First-principles data

formula; space group; system; theory; remark; result
clean bixbyite In₂O₃(111); -; reaction In* + CH3OH(g) → In(OCH3)* + H* (on O) at a top In atom (originally bonded to 5 O), 1.78 nm^2 surface supercell; HSE06-D3(BJ)//r2SCAN+rVV10; "not checked against measurements; a state may be metastable"; reaction energy of the ligand uptake step -1.45 eV
a-InGaZnO₄ model prepared by cooling at 270 K/ps; -; "Ga atom (bonded to 4 O; 3.37 Å from the defect) at interstitial H (charge +1; as a hydroxyl; nearest metals Zn at 2.3 Å, Zn at 2.5 Å, Ga at 2.7 Å, Ga at 3.0 Å and In at 3.0 Å)"; LAK on r2SCAN geometries; "such values missed their lab check; a learned potential made the glass"; C_Q(⁷¹Ga) -17.2 MHz
an O vacancy with added F near the interface of amorphous HfO2 on amorphous Al2O3; -; 1.9 Å into the amorphous Al2O3 from interface 1; HISS; "one site in one model; a lower structure may be missing; not checked against measurements"; "DFT reaction energy of passivation against F₂ molecules, EF at mid-gap in amorphous HfO₂ (negative values exothermic) -4.98 eV; ΔE_pass for HF → passivated defect + 1/2 H₂, EF at midgap of a-HfO₂ (negative = exothermic) -1.94 eV"
monoclinic HfO2; P21/c; Ba on Hf's site next to a vacancy of O, on the O site with 3 Hf neighbours at a mean 2.08 Å, net spin 1 μB at charge +1 and 0 μB at charge 0; HSE06 + one-dimensional multiphonon theory; "one charge is never the lowest (negative U); the host also self-traps holes; from an extrapolated curve; near or past the s-wave limit, so it only shows fast capture; such values missed their lab check badly, and real capture can be far faster"; "σp(T = 300 K) for direct multiphonon capture of a hole at a defect of charge 0 2.9e-14 cm²; σp(T = 150 K) for direct multiphonon capture of a hole at a defect of charge 0 3.5e-14 cm²; σp(T = 450 K) for direct multiphonon capture of a hole at a defect of charge 0 2.6e-14 cm²; direct multiphonon hole capture coefficient at room temperature for the defect in charge state 0 1.9e-07 cm³/s; local Arrhenius activation energy of the cross-section for capturing a hole at charge 0, near 300 K -0.01 eV"
a-In-Ga-O (cation ratio In:Ga = 2:1); -; O atom (neighbours Ga at 1.90 Å (which has 6 O), Ga at 1.93 Å (5 O), In at 2.06 Å (6 O)), quenched structure 2, no defects, broadening of 1 eV, energy axis shifted so the ZnO peak matches experiment; r2SCAN with a full core hole; "such values missed their lab check; a learned potential made the glass"; "oxygen K-edge XAS onset (0.25 Mb cross-section threshold) 532.18 eV; absorption-weighted mean photon energy ⟨E⟩ at the O K edge from 528 to 548 eV 539.04 eV; O K-edge XANES peak energy (peak 1 of 3) 534.3 eV; absorption peak position E_peak at the O K edge (peak 2 of 3) 537.9 eV; O K-edge photoabsorption peak location (no. 3 of 3) 541.5 eV"
decomposition of surface-bound Al(CH₂CHCH₂)(C₂H₅) to surface-bound Al(CH₂CHCH₂) and C₂H₅ on aluminum-terminated NiAl(100); -; -; harmonic transition-state theory on r2SCAN+rVV10//rev-vdW-DF2; "the same calculation in rev-vdW-DF2 missed its lab check on barriers; the barrier may be far too high, as the path may not begin at the reactant's lowest pose"; "lg(k_fwd/s⁻¹) at 200 °C 1.3; lg(k_fwd/s⁻¹) at 300 °C 3.2; lg(k_fwd/s⁻¹) at 400 °C 4.5; log10 of the reverse rate coefficient in s⁻¹ per surface site at 300 °C, for unit coverages of the reacting species 1.7"
β-Si₃N₄(0001) surface terminated with 6.0 NH₂ and 6.0 NH per nm²; -; "band of the N-H stretch of hydrogen-bonded NH2 bonded to Hf and Si (the lower in wavenumber of 2 such; one mode per cell) at the reacting site after the step N-HfCl(NH2)2* + NH3 → N-Hf(NH2)3* + HCl (earlier: HfCl4 binds at N-H and loses Cl as HCl, then NH3 replaces the grafted group's Cl with NH2, releasing HCl (twice)), supercell cross-section 1.5 nm²"; PBEsol; "not checked against measurements; the product may have lower forms; rough, from few k-points"; IR intensity per cell summed over both in-plane directions 590 km/mol
amorphous In-Ga-Zn-O (In:Ga:Zn = 2:1:3); -; O atom (bonded to 2 In and 2 Zn at 1.95 to 2.26 Å), no defects, quench #3; LAK on r2SCAN geometries; "such values missed their lab check; a learned potential made the glass"; C_Q(¹⁷O) -2.39 MHz
amorphous In-Ga-Zn-O (In:Ga:Zn = 1:4:1); -; Ga atom (bonded to 5 O at 1.87 to 2.01 Å), no defects, quench #7; r2SCAN with semicore states; "such values missed their lab check; a learned potential made the glass"; C_Q(⁷¹Ga) 16.0 MHz
Si₂H₆ adsorbate on the NiSi(111) slab with mixed Ni–Si termination and a pre-existing adlayer of 2.6 PF₃ units per nm²; -; cell cross-section 1.16 nm^2; RPBE//rev-vdW-DF2; the same calculation in rev-vdW-DF2 missed its lab check on clean surfaces; adsorption energy (negative values indicate binding) 0.35 eV
tetragonal SrTiO₃(001), SrO-ended, hydroxylated and restructured, bearing OH bridged between two Sr as well as lattice OH, with 3.3 HCl nm⁻² adsorbed; -; reaction HCl(g) → HCl(surface, split or whole), 1.21 nm^2 surface supercell; RPBE//r2SCAN+rVV10; "not checked against measurements; a rebuilt layer, which a real surface needn't reach"; "ΔEr averaged over coverage from 0 to this value -1.34 eV; mean energy of reaction for raising the coverage from 1.7 per nm² to this value -1.18 eV"
a-In-Zn-O (cation ratio In:Zn = 1:1); -; "O atom (bonded to 2 In and 2 Zn; 3.02 Å from the defect) at an O vacancy (charge +2; the missing O was bonded to 2 In and 2 Zn; nearest metals In at 2.4 Å, In at 2.7 Å, Zn at 2.7 Å, Zn at 2.7 Å and Zn at 2.7 Å)"; LAK on r2SCAN geometries; "such values missed their lab check; a learned potential made the glass"; C_Q(¹⁷O) -1.90 MHz